[DD-r2SCAN] 4H-carborundum (space group P6_3mc), Be(C), on the quasi-cubic site of C, net spin 0 μB at charge +4 and 1 μB at charge +3 (remark: it has rearranged away from the named sites; an unsure charge correction; such barriers missed their lab check, and real ones can be far lower): Marcus barrier for electron capture in charge state +4 = 2.13 eV, classical hole capture barrier at charge +3 from the configuration coordinate diagram = 0.03 eV, Marcus-theory energy barrier to hole capture, initial charge +3 = 0.03 eV
[DD-r2SCAN] diamond cubic elemental silicon, Te(Si)–Au(Si) pair, net spin 1 μB at charge 0 and 0 μB at charge -1 (remark: the carrier changes its orbital on the way; such barriers missed their lab check, and real ones can be far lower): Marcus barrier for electron capture in charge state 0 = 0.02 eV, Marcus-theory energy barrier to hole capture, initial charge -1 = 1.10 eV
[r2SCAN meta-GGA] indium gallium zinc oxide (space group P2/m), Hg(Ga), with its cations ordered, net spin 1 μB at charge 0 and 0 μB at charge -1 (remark: from an extrapolated curve; such barriers missed their lab check, and real ones can be far lower): Marcus barrier for electron capture in charge state 0 = 0.14 eV, classical hole capture barrier at charge -1 from the configuration coordinate diagram = 0.00 eV, Marcus-theory energy barrier to hole capture, initial charge -1 = 0.00 eV
[DD-r2SCAN] α-germanium, Co(Ge), net spin 1 μB at charge 0 and 2 μB at charge -1 (remark: may be a broken-symmetry spin state; depends on the cell's size; such barriers missed their lab check, and real ones can be far lower): Marcus barrier for electron capture in charge state 0 = 2.04 eV, Marcus-theory energy barrier to hole capture, initial charge -1 = 0.20 eV
[r2SCAN meta-GGA] hafnium zirconate (space group Pc), Co(Hf), net spin 4 μB at charge -1 and 3 μB at charge -2 (remark: a real capture probably passes through an excited state; such barriers missed their lab check, and real ones can be far lower): Marcus barrier for electron capture in charge state -1 = 0.99 eV
[r2SCAN meta-GGA] beta-trisilicon tetranitride, Os(Si), net spin 1 μB at charge -1 and 0 μB at charge -2, in a metastable form at charge -1 (remark: one charge is never the lowest (negative U); the spin is unsure; such barriers missed their lab check, and real ones can be far lower): Marcus-theory energy barrier to hole capture, initial charge -2 = 0.22 eV
[DD-r2SCAN] hexagonal gallium mononitride, v(Ga), net spin 2 μB at charge -1 and 1 μB at charge -2 (remark: such barriers missed their lab check, and real ones can be far lower): Marcus barrier for electron capture in charge state -1 = 0.38 eV, Marcus-theory energy barrier to hole capture, initial charge -2 = 0.94 eV
[HISS] monoclinic hafnium dioxide, Na(Hf), net spin 1 μB at charge 0 and 0 μB at charge -1, in a metastable form at charge -1 (remark: one vibration describes it poorly; the host also self-traps holes; such barriers missed their lab check, and real ones can be far lower): Marcus-theory energy barrier to hole capture, initial charge -1 = 0.01 eV
[r2SCAN meta-GGA] monoclinic ZrO2 (space group P21/c), Os on Zr's site, net spin 3 μB at charge +1 and 2 μB at charge 0 (remark: such barriers missed their lab check, and real ones can be far lower): Marcus barrier for electron capture in charge state +1 = 0.48 eV
[HSE06 hybrid DFT] low quartz (silicon(IV) oxide), H(i)–Hf(Si) pair, net spin 0 μB at charge +1 and 1 μB at charge 0 (remark: one charge is never the lowest (negative U); such barriers missed their lab check, and real ones can be far lower): Marcus barrier for electron capture in charge state +1 = 0.01 eV, classical hole capture barrier at charge 0 from the configuration coordinate diagram = 2.15 eV, Marcus-theory energy barrier to hole capture, initial charge 0 = 2.15 eV
[HSE06 hybrid DFT] zincblende SiGe (space group F-43m), H(i)–Sb(Si) pair, an ordered alloy, net spin 0 μB at charge +2 and 1 μB at charge +1, in a metastable form at charge +1 (remark: one charge is never the lowest (negative U); the pair isn't bound at some charges; such barriers missed their lab check, and real ones can be far lower): Marcus barrier for electron capture in charge state +2 = 0.74 eV, classical hole capture barrier at charge +1 from the configuration coordinate diagram = 1.14 eV, Marcus-theory energy barrier to hole capture, initial charge +1 = 0.86 eV
[r2SCAN meta-GGA] diamond (carbon), Al(C), net spin 2 μB at charge +1 and 1 μB at charge 0 (remark: the carrier changes its orbital on the way; less sure for a partly filled level; one charge would lose its carrier to a band; such barriers missed their lab check, and real ones can be far lower): Marcus-theory energy barrier to hole capture, initial charge 0 = 0.08 eV
[HISS] beta-gallia (space group C2/m), C(O), on the O site with 3 Ga neighbours at a mean 1.87 Å, net spin 1 μB at charge +1 and 0 μB at charge 0 (remark: one charge is never the lowest (negative U); the host also self-traps holes; such barriers missed their lab check, and real ones can be far lower): Marcus-theory energy barrier to hole capture, initial charge 0 = 0.16 eV
[DD-r2SCAN] c-indium sesquioxide, Ni(In), on the In site with 6 O neighbours at a mean 2.18 Å, net spin 0 μB at charge +1 and 1 μB at charge 0 (remark: a lower electronic state was found; such barriers missed their lab check, and real ones can be far lower): Marcus barrier for electron capture in charge state +1 = 0.27 eV
[r2SCAN meta-GGA] w-aluminium nitride, Hg(Al), net spin 1 μB at charge 0 and 0 μB at charge -1 (remark: such barriers missed their lab check, and real ones can be far lower): Marcus-theory energy barrier to hole capture, initial charge -1 = 0.06 eV
[HISS] magnesium monoxide (space group Fm-3m), S(O), net spin 0 μB at charge +4 and 1 μB at charge +3 (remark: a lower electronic state was found; one charge is never the lowest (negative U); an unsure charge correction; one vibration describes it poorly; such barriers missed their lab check, and real ones can be far lower): Marcus barrier for electron capture in charge state +4 = 0.38 eV, classical hole capture barrier at charge +3 from the configuration coordinate diagram = 0.48 eV, Marcus-theory energy barrier to hole capture, initial charge +3 = 0.17 eV